First-principles data

surface obtained from bare rutile TiO2(110) by removing 5.2 O per nm² and incorporating 2 Br for every O lost, reaction O(surface) + 2 HBr(g) → 2 Br(surface) + H2O(g), surface unit cell of 1.15 nm² / HSE06//r2SCAN+rVV10 (remark: not checked against measurements; a rebuilt layer, which a real surface needn't reach; sensitive to the slab's thickness) / average reaction energy from 3.5 per nm² to this coverage: 0.19 eV